At the PBE level, La₂CoNiTe₆ in R-3 shows an electronic DOS in a window of about ±0.2 eV centered on the Fermi energy of 0.607 states/eV per atom.

According to PBE+D3(BJ), simple cubic antimony (remark: doubtful) has an electronic DOS in a window of about ±0.2 eV centered on the Fermi energy of 0.496 states/eV per atom.

At the vdW-DF-C09 level, ordered NbAs₀.₅P₀.₅ in Imm2 ((001) in-plane biaxial strain of -0.8%) shows an electronic DOS in a window of about ±0.2 eV centered on the Fermi energy of 0.189 states/eV per atom, a strain energy of 2.244 meV/atom and an average in-plane stress (tensile positive) of -2.717 GPa.

At the RPBE level, ZrVMoSi₆ in P2 ((001) in-plane biaxial strain of +0.8%) shows an electronic DOS in a window of about ±0.2 eV centered on the Fermi energy of 0.373 states/eV per atom.

At the PBEsol level, WAl₂ in Cmmm shows an electronic DOS in a window of about ±0.2 eV centered on the Fermi energy of 0.640 states/eV per atom.

At the PBEsol level, La₂NiZnSb₄ in P-4m2 ((110) in-plane biaxial strain of -2.4%) shows an electronic DOS in a window of about ±0.2 eV centered on the Fermi energy of 0.316 states/eV per atom and an average in-plane stress (tensile positive) of -3.635 GPa.

According to GFN1-xTB (tight binding), a 2D form of niobium diselenide (biaxially strained in plane by +1%) has an electronic DOS in a window of about ±0.2 eV centered on the Fermi energy of 1.594 states/eV per atom, a strain energy of 1.316 meV/atom and a mean in-plane 2D stress (positive = tensile) of 0.563 N/m.

At the PBEsol level, B33 CuZr ((100)-plane biaxial strain: +3%, cell clamped out of plane) shows an electronic DOS in a window of about ±0.2 eV centered on the Fermi energy of 1.006 states/eV per atom, an average band velocity magnitude at EF of 2.334 10⁵ m/s, a strain energy of 25.49 meV/atom and an average in-plane stress (tensile positive) of 7.876 GPa.

According to PBEsol, Au₂Bi in P6₃/mmc has an electronic DOS in a window of about ±0.2 eV centered on the Fermi energy of 0.357 states/eV per atom.

According to PBEsol, Ni3Fe in C2/m has an electronic DOS in a window of about ±0.2 eV centered on the Fermi energy of 1.179 states/eV per atom, an average band velocity magnitude at EF of 2.541 10⁵ m/s, a spin polarization around the Fermi energy of -72.38 % and a largest atomic spin magnetic moment of 2.611 μB. Experimentally, Ni3Fe (Cu3Au type (L1_2), Pm-3m) has an ordered moment of 2.97 μB (for Fe, 298 K, neutron diffraction and magnetization).

At the PBEsol level, Cd₅Al₃ in Amm2 ((001)-plane biaxial strain: -1.5%, cell clamped out of plane) shows an electronic DOS in a window of about ±0.2 eV centered on the Fermi energy of 0.352 states/eV per atom and an average in-plane stress (tensile positive) of -2.866 GPa.

At the PBE level, Ta2NbSi6 in C222 (+2% biaxial strain in the (001) plane) shows an electronic DOS in a window of about ±0.2 eV centered on the Fermi energy of 0.337 states/eV per atom, a strain energy of 13.75 meV/atom and an average in-plane stress (tensile positive) of 7.316 GPa.